| Compound | Space group | Case | Theory | Remark | Result |
|---|---|---|---|---|---|
| monoclinic InGaZnO4 (IGZO) | P2/m | substitutional N on the O site neighboring substitutional Al on the Zn site (NO–AlZn), defect of net charge 0 at the O position 1.89–1.90 Å from 2 Ga atoms and 1.99–2.34 Å from 2 Zn atoms, row-wise Ga/Zn order | r²SCAN | - | average Bader charge of 2 O atoms 3.9 Å from the defect center -1.31 e; Bader effective charge of an individual O atom at a distance of 4.0 Å from the defect center -1.28 e; Bader effective charge of an individual Zn atom at a distance of 4.1 Å from the defect center 1.33 e; Bader effective charge of an individual O atom at a distance of 4.4 Å from the defect center -1.30 e |
| BH3 on Mo(110) with 2.9 preadsorbed (CH3)3CN per nm² | - | 1.75 nm² surface supercell | rev-vdW-DF2 | - | net atoms-in-molecules (AIM) charge of the adsorbate -0.75 e; ΔΦ_ads 0.02 eV; maximum harmonic vibrational wavenumber of the adsorbate 2123 cm-1 |
| gas-phase OH⁺ formation via e⁻ + Mo(OH)3 → Mo(OH)2 + OH⁺ + 2e⁻ | - | - | PBE0-D3(BJ)//ωB97X-D3(BJ) | not checked against measurements | thermochemical threshold Eth(0 K) 17.31 eV |
| amorphous Al2O3 with 7.2 OH per nm² | - | butylphosphonic acid adsorbed, 1.11 nm² cell | transition-state theory on ωB97M-V//r²SCAN+rVV10 | not checked against measurements; one patch of a glass that a learned potential made; the slab has a lower form | Arrhenius parameter Ea of molecular desorption at 250 °C 2.52 eV; log10 of the molecular desorption rate constant in s⁻¹ at 150 °C -7.9; log10 of the molecular desorption rate constant in s⁻¹ at 250 °C -2.1; log10 of the molecular desorption rate constant in s⁻¹ at 350 °C 1.8; log10 of the molecular desorption rate constant in s⁻¹ at 450 °C 4.6 |
| H(ads) on Ru(0001) with 1.9 C5H4Et(ads) per nm² already present | - | 1.59 nm² surface supercell | optB88-vdW//rev-vdW-DF2 | the same calculation in rev-vdW-DF2 missed its lab check on clean surfaces | formation energy with H2(g) as the reference state -0.56 eV |
| non-crystalline Ta2O5 with 4.7 surface OH groups per square nanometer | - | reaction HfCp2Cl2 → Hf(C5H5)2Cl* + Cl* (HfCp2Cl2 = dichlorobis(cyclopentadienyl)hafnium), A = 1.27 nm², P = 10 Pa | transition-state theory on HSE06-D3(BJ)//r²SCAN+rVV10 | r2SCAN+rVV10 missed its lab check on sticking probabilities; one patch of a glass that a learned potential made; the product can fall back, so it assumes a further step that takes 1 s; the slab has a lower form | lg(r_net / s⁻¹) per site, competing pathways excluded, T = 150 °C -2.8; lg(r_net / s⁻¹) per site, competing pathways excluded, T = 250 °C -2.4; lg(r_net / s⁻¹) per site, competing pathways excluded, T = 350 °C -3.1; lg(r_net / s⁻¹) per site, competing pathways excluded, T = 450 °C -4.6 |
| SiCl3OH(a) → SiCl3(a) + OH(a) at the Si-terminated WSi2(112) surface, tetragonal polymorph | - | - | harmonic transition-state theory on RPBE//rev-vdW-DF2 | the saddle is mainly another motion than the bond's breaking | lg(k_rev/s⁻¹) at 300 °C, site-normalised, unit coverages -4.4; log10 of the reactive uptake coefficient per gas-surface collision at T = 300 °C -13.4 |
| amorphous mixed oxide of indium, gallium and zinc in the atomic proportions 1:1:4 | - | Ga atom (neighbours O at 1.87, 1.92, 1.94, 1.95 and 2.02 Å; nearest metal Zn at 2.99 Å; 2.47 Å from the defect) at interstitial H (charge +1; as a hydroxyl; nearest metals Ga at 2.5 Å, Zn at 2.5 Å, Zn at 2.6 Å, Zn at 2.7 Å and In at 2.8 Å) | r²SCAN ΔSCF | not checked against measurements; a learned potential made the glass; without the cell's charged background, about 0.2 eV higher per unit of positive charge | ΔEB(Ga 2p) with respect to the pristine-film Ga average 0.20 eV |
| otherwise clean Ge(001)-2×1 | - | reaction In(CH3)2* → InCH3* + CH3* (decomposition of an adsorbed fragment; the group's CH3 moves to a surface Ge atom that is bonded to its site, and its In atom bonds to a surface Ge atom that is two bonds from its site) at neighbouring atoms of two dimers in one row (Ge-In(CH3)2 and Ge-CH3), 2.56 nm² cell | rev-vdW-DF2//r²SCAN+rVV10 | r2SCAN+rVV10 missed its lab check on barriers; a lower path may exist; the surface rearranged as it relaxed | forward reaction barrier, Ea,fwd 0.71 eV; ΔE‡_rev 1.51 eV |
| isolated slab with 12 metal-atom layers built from bulk ferroelectric Pca21 ZrO2 in the (011) orientation | - | polar axis ∥ c, H2O adsorbed on both sides (3 per side per 38 Å² cell), the positive side losing 1 H⁺ per cell to the negative side | one-shot HSE06 on r²SCAN+rVV10 orbitals and geometries | not checked against measurements | surface energy per unit area (mean of both faces, relative to the crystal and free H2O at 0 K) -0.03 J/m²; energy measured from the monoclinic (P21/c) bulk and a reservoir of free H2O at 0 K 57.4 meV per cation; energy of the parent bulk crystal relative to the bulk monoclinic (P21/c) phase 62.4 meV per cation |
| reaction Cu(CH3CH(CH2)CH3)* → Cu(CH3C(CH2)CH3)* + H* on Al-terminated θ-CuAl2(001) | - | - | RPBE//rev-vdW-DF2 | this method puts whole depositions too far uphill | reaction energy with each species adsorbed separately 0.27 eV |
| HF-assisted water attack on SiH(SiH3)2–F (molecular model of halogen-etched silicon) with Si–F bond rupture in aqueous solution | - | adduct-free direct pathway, 1 M etchant, 3 added explicit waters | B3LYP-D4/C-PCM | this method missed its lab check | free energy difference at 25 °C between the two points that fix the ωB97M-V barrier (upper minus lower) 71.7 kJ mol⁻¹ |
| N on O's site in amorphous In-Ga-Zn oxide (In:Ga:Zn = 2:3:1) | - | at an O site originally bonded to Ga at 1.98 Å, In at 2.14 Å, In at 2.20 Å, In at 2.28 Å | HSE | a learned potential made the glass; not checked against measurements, and a related check on crystals missed; the RPA puts such levels lower in energy; one site in one model | charge-state transition level (-1/+1) under the CBM 0.82 eV |
| RuAl(110) + 8.0 O/nm² (adsorbed on the bare surface) | - | surface unit cell of 1.00 nm² | RPBE//r²SCAN+rVV10 | a rebuilt layer, which a real surface needn't reach; r2SCAN+rVV10 missed its lab check on level shifts; r2SCAN+rVV10's magnetism here may be an artefact | electron work function 4.74 eV; ΔΦ relative to the unmodified surface 0.16 eV |
| amorphous mixed oxide of indium, gallium and zinc in the atomic proportions 3:1:1 | - | O atom (bonded to 2 Ga; 3.18 Å from the defect) at interstitial H (charge -1; as H on metal; nearest metals In at 1.8 Å, In at 2.2 Å, Ga at 2.9 Å, In at 3.0 Å and Zn at 3.7 Å) | HSE06 on r²SCAN geometries | such values missed their lab check; a learned potential made the glass; usually not the lowest form at this charge; includes a lasting rearrangement of the glass | oxygen-17 quadrupolar coupling C_Q -6.37 MHz |
| cubic MgO (magnesium oxide) | Fm-3m | H interstitial defect neighboring substitutional Li on the Mg site (H(i)–Li(Mg)), charge-state-specific ground-state geometry | DD-r²SCAN | not checked against measurements | relaxation volume in charge state 0 1.9 Å^3; minimum dE_f/dε over defect orientations for biaxial tensile strain in the (001) plane, charge state 0 -40 meV/%; largest (most positive or least negative) strain derivative of the formation energy among defect orientations, (001) biaxial tension, q = 0 -23 meV/%; strain derivative of the defect formation energy for uniaxial stress along [110] (tensile strain positive), charge state 0, minimum over defect orientations -54 meV/%; strain derivative of the defect formation energy for uniaxial stress along [110] (tensile strain positive), charge state 0, maximum over defect orientations 17 meV/% |